When LuAgMo2O8 [P-3m1] is calculated with GGA-PBEsol (remark: doubtful), the hole mass (harmonic mean over directions) is 8.081 m_e.
When Cs3K3H4F2 [C2, #5] is calculated with LDA (remark: doubtful), the hole mass (harmonic mean over directions) is 1.205 m_e.
We ran r2SCAN+D3(BJ) on Sc2CI2 [R-3m] (started as C2/m) and found that its hole mass (harmonic mean over directions) is 0.348 m_e and its energy relative to the P-3m1 structure is 0.57 meV/atom.
We ran TASK on Zn4STe3 [P-43m, #215] and found that its hole mass (harmonic mean over directions) is 0.294 m_e.
When La5V2O12 [C2/m] (spins ferromagnetic) is calculated with r²SCAN, the hole mass (harmonic mean over directions) is 2.890 m_e and the largest spin moment on one atom is 0.532 μB.
When C12H8N2O4 [P-1, #2] is calculated with rVV10 (remark: doubtful), the hole mass (harmonic mean over directions) is 5.187 m_e.
When CB4Cl6O [R3m, #160] (at 1 GPa) is calculated with GLLB-SC (remark: doubtful), the hole mass (harmonic mean over directions) is 4.392 m_e.
When C4H8N3O4As [P1, #1] (at 1 GPa) is calculated with LDA (remark: doubtful), the hole mass (harmonic mean over directions) is 4.004 m_e.
We ran GGA-PBEsol on LaNbS4 [I41/a, #88] and found that its hole mass (harmonic mean over directions) is 0.937 m_e.
When carbon diselenide [Pbcn, #60] is calculated with vdW-DF2, the hole mass (harmonic mean over directions) is 0.914 m_e.
When Ga5Sb2AsS3 [Pmm2, #25] is calculated with r2SCAN+SOC, the hole mass (harmonic mean over directions) is 0.176 m_e.
We ran rMGGAC on Li2MgCdAs2 [P-4m2, #115] and found that its hole mass (harmonic mean over directions) is 0.324 m_e.
We ran rVV10 on C3H5N3O8 [Cmc21] (at 4 GPa) (remark: doubtful) and found that its hole mass (harmonic mean over directions) is 4.595 m_e.
We ran r²SCAN on KAgGaBO4 [I-4, #82] and found that its hole mass (harmonic mean over directions) is 1.823 m_e.
We ran TASK on InSiS3 [P-31m] and found that its hole mass (harmonic mean over directions) is 2.374 m_e.
We ran r2SCAN+rVV10 on ZnGaAlS4 [I-4] and found that its hole mass (harmonic mean over directions) is 0.556 m_e.
We ran GGA-PBEsol on Cs3AuGe4 [Pmmn, #59] (remark: doubtful) and found that its hole mass (harmonic mean over directions) is 0.401 m_e.
When Mg2LaTaO6 [R-3] (+3% uniaxial strain along [11-20], other dimensions held) is calculated with GGA-PBEsol (remark: doubtful), the hole mass (harmonic mean over directions) is 2.580 m_e.
When Ba3Be3As2PH3 [R3, #146] (+0.8% biaxial strain parallel to (10-10)) is calculated with GGA-PBEsol (remark: doubtful: two programs disagree under PBEsol), the hole mass (harmonic mean over directions) is 1.766 m_e.
We ran rev-vdW-DF2 on Ga2SeS [R3m] (+2% biaxial strain in the (0001) plane, other dimensions held) and found that its hole mass (harmonic mean over directions) is 0.281 m_e, its energy relative to the unstrained cell is 6.347 meV/atom and its mean in-plane stress, positive in tension is 2.256 GPa.
When C12H14N4O6Zn [P-1, #2] is calculated with SG4 (remark: doubtful), the hole mass (harmonic mean over directions) is 2.959 m_e.
When KAgC2N2 [R-3m, #166] (uniaxial strain ε = -3% along [1-100]) is calculated with TASK (remark: doubtful), the hole mass (harmonic mean over directions) is 3.337 m_e.
When SiGeO4 [Cmmm] is calculated with r²SCAN, the hole mass (harmonic mean over directions) is 1.270 m_e.
When ZnO [P3m1] (+2.4% uniaxial strain along [11-20], other dimensions held) is calculated with LDA, the hole mass (harmonic mean over directions) is 0.472 m_e. When unstrained ZnO (wurtzite, P63mc) is measured, the hole mass is 0.59 m_e.
When La3Y2LuO9 [P3m1] (-0.75% biaxial strain in the (10-10) plane) is calculated with SG4 (remark: doubtful), the hole mass (harmonic mean over directions) is 4.169 m_e.
When Sr4Sb2O [I4mm, #107] is calculated with LDA (remark: doubtful), the hole mass (harmonic mean over directions) is 0.267 m_e.
We ran GGA-PBEsol on Pb2LiCuS2F2 [P-4m2] (-3.6% biaxial strain in the (001) plane) and found that its hole mass (harmonic mean over directions) is 0.861 m_e, its energy relative to the unstrained cell is 15.24 meV/atom and its mean in-plane stress, positive in tension is -4.020 GPa.
We ran GGA-PBEsol on zinc-blende BeSe [F-43m] (-3% biaxial strain in the (111) plane) and found that its hole mass (harmonic mean over directions) is 0.344 m_e, its energy relative to the unstrained cell is 19.49 meV/atom and its mean in-plane stress, positive in tension is -6.380 GPa.
We ran mBEEF on Ca2CdO3 [P-3m1, #164] (lattice fixed to that of Ca2MgO3) and found that its hole mass (harmonic mean over directions) is 0.849 m_e.
When BaCa3O12 [C2] is calculated with mBJ, the hole mass (harmonic mean over directions) is 3.711 m_e.
When zinc telluride [P-3m1, #164] is calculated with TASK, the hole mass (harmonic mean over directions) is 0.369 m_e. Experimentally, ZnTe (F-43m) has a hole mass of 0.65 m_e (298 K).
We ran r2SCAN+D3(BJ) on As2Se3 [Pnma] and found that its hole mass (harmonic mean over directions) is 0.765 m_e.